Calculated properties

Task: estimate the DD-PBE0 result for an O vacancy in amorphous InGaZnO4 (cooled at 270 K/ps) (168-atom sample no. 4, Fermi level at the conduction band minimum, against ½O2) (remark: a learned potential made the glass; not checked against measurements).
Answer: ΔEf of the most stable configuration among the sites, q = +2 2.59 eV and ΔEf of the most stable configuration among the sites, q = 0 2.65 eV